## HgSeTe$_{2}$Zn$_{2}$ (space group Imm2)
HSE06@PBE results
calculated smallest direct gap: 1.069 eV